Formula	System	Theory	Remark	Cleavage energy within the NiSi<sub>2</sub>, with the interfacial NiSi<sub>2</sub> layer remaining attached [J m⁻²]
the coincidence interface of Si-terminated NiSi2(111) with O-terminated α-quartz SiO2(0001)	matched at 7:4 surface cells, rotated by 19.1°, SiO2 strained by 2.4% and 2.4%	RPBE	not checked against measurements; an idealized interface; a lower structure may exist; the partner has distorted; the bare oxygen-rich face may have a lower form	1.99